compound  space group  case  functional  remark  result  expt.
BaSmFe2O5  P4/mmm  -  r2SCAN meta-GGA  -  formation energy -2.46 eV/atom  -
Pt3Ni4  #146  -  HSE06 hybrid DFT  -  electronic density of states near the Fermi level (within about 0.2 eV) 0.414 states/eV per atom; DOS spin polarization near E_F -49.80 %; largest single-site spin moment (m_max) 1.231 μ_B  -
CsCl-type RhIn  -  -1.5% biaxial strain in the (001) plane  GGA-PBEsol  -  electronic density of states near the Fermi level (within about 0.2 eV) 0.392 states/eV per atom; average band velocity magnitude at E_F 5.311 10⁵ m/s; direction-averaged in-plane stress σ_ip (positive for tension) 0.888 GPa  -
Au2CdSiSeTe3  P1  -  TPSSh  -  calculated E_g 1.15 eV  -
ZrTa3Pt2Ge4  Cm  +1% uniaxial strain along [001]  HSE12+SOC  -  electronic density of states near the Fermi level (within about 0.2 eV) 0.262 states/eV per atom  -
Ta2SnO6  #12  -  GGA-PBEsol  -  formation energy -2.52 eV/atom  -
Zr3TaC4  #221  -  GGA-PBEsol  -  Voigt-Reuss-Hill Poisson ratio ν_VRH 0.207; polycrystalline longitudinal sound velocity 7.778 km/s; isotropic aggregate V_S 4.726 km/s; Debye temperature derived from elastic moduli 675.2 K  -
HfFeCo4  #216  -  HISS  -  magnetic moment per atom 1.43 μB/atom  -
Na2HgSnS2Te2  Fmm2  +1.5% uniaxial strain along [001]  HSE06 hybrid DFT  -  average volume per atom 32.6 A^3/atom  -
Co2Al3Ni3  #6  -  r2SCAN meta-GGA  -  magnetic moment per atom 0.37 μB/atom  -
MnNi6Hg  #123  -  N12  doubtful: it includes the strain energy of another functional's geometry  formation energy 0.04 eV/atom  -
Mn2Cu9Sb  P4/mmm  -  OFR2  -  electronic density of states near the Fermi level (within about 0.4 eV) 0.447 states/eV per atom; DOS spin polarization near E_F -38.39 %; largest single-site spin moment (m_max) 3.828 μ_B  -
Ba2Sr2PbGeS8  #6  -  HSE06 hybrid DFT  -  average volume per atom 28.2 A^3/atom  -
MgCN2  #166  -3% uniaxial strain along [0001], other dimensions held  vdW-DF-cx  -  hole eff. mass (directional harmonic avg.) 1.185 m_0; energy difference ΔE with respect to the unstrained lattice 12.16 meV/atom; uniaxial tensile stress (negative in compression) -11.88 GPa  -
Al8N4P2SbAs  Cm  -  HSEsol  -  electronic density of states near the Fermi level (within about 0.4 eV) 0.139 states/eV per atom  -
CdB2O4  #87  -3.6% uniaxial strain along [001]  HSE06 hybrid DFT  -  strain averaged over the two transverse directions -0.041 %  -
CdBH5  #15  -0.5% biaxial strain in the (001) plane  r2SCAN meta-GGA  -  average volume per atom 10.0 A^3/atom  -
Sc4SeO2  #166  -  mBEEF  -  electronic density of states near the Fermi level (within about 0.2 eV) 0.464 states/eV per atom  -
PtNiAl2  Fm-3m  -  PBEsol+DMFT  -  largest lasting magnetic moment of any d shell in the paramagnetic regime 0.051 μ_B; maximum short-time (τ = 0) d-shell moment 0.924 μ_B; mass enhancement m*/m 1.125  -
Ca2LaInS4  #65  -  HSE06 hybrid DFT  -  calculated E_g 1.22 eV  -
Ti3NbO8  #65  -  GGA-PBEsol  -  theoretical density 5.374 g/cm^3; average nearest-neighbor distance 2.083 Å; unit-cell edge length a 6.798 Å; lattice parameter b 9.658 Å; lattice constant c 3.431 Å; mean bond length between the Ti site and its 8 nearest neighbours 2.093 Å  -
Lu2C2N4O  #15  -  MACE-MPA-0 (machine-learned potential)  -  average volume per atom 11.8 A^3/atom  -
MnPd2  #12  -  GGA-PBEsol  -  electronic density of states near the Fermi level (within about 0.2 eV) 0.518 states/eV per atom; largest single-site spin moment (m_max) 3.746 μ_B  MnPd2 (orthorhombic, Pnma): ordered moment 4 μB (powder, for Mn, sample with 32 at% Mn, neutron diffraction)
AuZnAs  P4/nmm  -  AM05  -  calculated E_g 0.00 eV  -